Computed values

Crystal & Symmetry & Theory & Remark & Formation energy [eV/atom] \\
\hline
Cd1 Ge2 Li2 Si1 & R3m & PBE & - & -0.10 \\
Ag2MgGeTe4 & Ama2 & PBEsol & - & -0.21 \\
Au1 Pd1 Sn2 & P$\bar{3}$m1 & PBE & - & -0.35 \\
CdZnAl2Ga2O8 & C2/m & RPBE & doubtful: it includes the strain energy of another functional's geometry & -1.77 \\